Computed values

Crystal & Space group & Theory & Remark & Result \\
\hline
MgTiCuZn & F-43m, no. 216 & r2SCAN & - & density of states within about 0.2 eV of the Fermi level 0.489 states/eV per atom; mean Fermi velocity 4.575 10⁵ m/s; Drude plasma energy (mean over directions) 4.545 eV; resistivity times mean free path, ρλ (mean over directions) 11.82 10⁻¹⁶ Ω m² \\
ordered InP0.75As0.25 & R-3m, no. 166 & HSE06 & without LO-TO splitting & top optical phonon 258 cm-1 \\
Ca4CdCuO6 & C2/m, no. 12 & PBEsol & - & bulk modulus 111 GPa \\
In2AlP3 & C222_1, no. 20 & optB86b-vdW & - & theoretical smallest direct gap 1.320 eV \\
MnAl2 & P4/mmm, no. 123 & PBEsol+DMFT & - & largest lasting moment of a d shell in the paramagnet 1.294 μB; largest instantaneous moment of a d shell 2.273 μB; mass enhancement of the quasiparticles 2.845 \\
ordered InP0.2Sb0.8 & Imm2, no. 44 & PET-MAD-S 1.6 (machine-learned potential) & without LO-TO splitting & top optical phonon 296 cm-1 \\
Nb5Zn & P-62m & PBEsol & without LO-TO splitting & top optical phonon 232 cm-1 \\
CaSc2ZrO6 & R-3, no. 148 & PBEsol & - & static permittivity 16.5 \\